| formula | space group | system | functional | remark | result |
|---|---|---|---|---|---|
| Ge₂Sc₂Te₅ | P3̄m1 | neutral Ge-on-Te antisite defect (next to 3 Sc), 36-site supercell | HSE06 | - | computed gap between filled and empty levels 0.480 eV |
| trigonal tellurium | - | substitutional As atom, sublattice concentration 1/27 | rev-vdW-DF2 | - | computed gap between filled and empty levels 0.000 eV |
| ordered Si₀.₅Ge₀.₅ | P6₃mc | Sb incorporated on the Si sublattice (site 2 of 2), sublattice concentration 1/16 | GFN1-xTB (tight binding) | - | computed gap between filled and empty levels 0.000 eV |
| ordered Cd₀.₅Hg₀.₅Te | P3m1 | Al incorporated on the Hg sublattice, sublattice concentration 1/9 | RPBE+D3 | - | computed gap between filled and empty levels 0.000 eV |
| hexagonal gallium(II) sulfide | - | Pb incorporated on the Ga sublattice, doped at 1 in 16, biaxially strained by +1% in the (0001) plane | AM05 | - | computed gap between filled and empty levels 0.000 eV |
| w-boron nitride | P6₃mc | neutral B self-interstitial, 48-site supercell | PBE0@PBE | - | computed gap between filled and empty levels 2.505 eV; net spin moment of the cell 1 μB; largest spin moment on one atom 0.151 μB |
| AlN | F-43m | neutral N interstitial, 54-atom cell | HSE06@PBE | - | computed gap between filled and empty levels 2.391 eV; net spin moment of the cell 1 μB; largest spin moment on one atom 0.241 μB |
| CsAs₄F₁₃ | I4̄ | neutral F-site vacancy (site 4 of 4), 36-site supercell | HSE06@PBE | - | computed gap between filled and empty levels 2.676 eV; net spin moment of the cell 1 μB; largest spin moment on one atom 0.337 μB |
| ordered Al₀.₅Ga₀.₅F₃ | R3̄ | neutral F self-interstitial, 32-site supercell | PBE0@PBE | - | computed gap between filled and empty levels 4.922 eV; largest spin moment on one atom 0.567 μB |
| ScSbSeTe₂ | Cm | Ge incorporated on the Sc sublattice (9-fold site), sublattice concentration 1/6 | LDA | - | computed gap between filled and empty levels 0.000 eV |
| ordered Ga₀.₆Al₀.₄P | Cm | neutral Ga-on-Al antisite defect (site 1 of 2), 30-site supercell | PBE | - | computed gap between filled and empty levels 1.556 eV |
| marcasite-type ruthenium diantimonide | - | neutral Sb-site vacancy, 24-atom supercell at -2.4% (001) epitaxial strain | rSCAN | - | computed gap between filled and empty levels 0.000 eV |
| lanthanum gallate | Imma | Ti incorporated on the La sublattice, sublattice concentration 1/6 | r²SCAN0 | - | computed gap between filled and empty levels 4.317 eV; net spin moment of the cell 1 μB; largest spin moment on one atom 0.733 μB |
| Ca₃Cu₈ | Im3̄m | Cd incorporated on the Cu sublattice (6-fold site), 3.12% Cd doping | LDA | - | computed gap between filled and empty levels 0.000 eV |
| ordered Si₀.₅Ge₀.₃₇₅Sn₀.₁₂₅ | Pm | - | r²SCAN | - | computed gap between filled and empty levels 0.038 eV |
| GeSi₅ | Cmc2₁ | Al incorporated on the Si sublattice (site 1 of 5), sublattice concentration 1/30 | rVV10 | - | computed gap between filled and empty levels 0.000 eV |
| ordered Ga₀.₅Al₀.₅As | P3m1 | neutral As-site vacancy (next to 1 Al and 3 Ga), 32-atom supercell at +2.4% (0001) epitaxial strain | HSE06 | - | computed gap between filled and empty levels 0.000 eV |
| ZrSnS₂Se₂ | Pm | - | PBE | - | computed gap between filled and empty levels 0.000 eV |
| ordered Cd₀.₅Zn₀.₅O | P3m1 | -2.4% biaxial strain in the (0001) plane, indexed on the ordered cell | MS2 | - | computed gap between filled and empty levels 0.017 eV |
| In6AlAs7 | P1 | - | PBEsol | - | computed gap between filled and empty levels 0.000 eV |
| rhombohedral K₂Sn₂O₃ | - | Bi incorporated on the Sn sublattice, sublattice concentration 1/8 | HSE06 | - | computed gap between filled and empty levels 0.000 eV; largest spin moment on one atom 0.275 μB |
| CdHg₆Se₂Te₅ | R3m | - | PBEsol | - | computed gap between filled and empty levels 0.000 eV |
| InGa₂As₃ | P1 | neutral Ga self-interstitial, 24-site supercell | LDA | - | computed gap between filled and empty levels 0.000 eV |
| ZrSnS₄ | P3̄m1 | neutral Zr self-interstitial, 24-site supercell | PBEsol | - | computed gap between filled and empty levels 0.000 eV |
| ordered Sn₀.₅Si₀.₅O₂ | C222₁ | P incorporated on the O sublattice (site 1 of 2), 12.5% P doping | r²SCAN+rVV10 | - | computed gap between filled and empty levels 1.451 eV |
| TeSe | P2 | neutral Se-on-Te antisite defect (next to 1 Se and 1 Te), 24-site supercell | LDA | - | computed gap between filled and empty levels 0.000 eV |
| Pb3Hf3N8 | Imm2 | C substituting for N (site 4 of 4), 1 in 16 | PBE | - | computed gap between filled and empty levels 0.000 eV |
| YScInN₃ | Imm2 | Hg incorporated on the In sublattice, doped at 1 in 5, biaxially strained by -1% in the (100) plane | r²SCAN+rVV10 | - | computed gap between filled and empty levels 0.000 eV |
| 3R graphite (carbon) | - | ε_biaxial = -0.75%, strain plane (0001) | GFN1-xTB (tight binding) | - | computed gap between filled and empty levels 0.016 eV |
| zinc-blende gallium nitride | F4̄3m | neutral N self-interstitial, 32-site supercell | PBE | - | computed gap between filled and empty levels 0.000 eV |
| Cu2S | Cmcm | - | PBE | - | computed gap between filled and empty levels 0.000 eV |
| ordered MoS₁.₅Te₀.₅ | P3m1 | neutral S-site vacancy (site 3 of 3), 24-site supercell | HSEsol | doubtful: the step to a band edge, which was taken from another method's bands, may not hold here | computed gap between filled and empty levels 0.000 eV |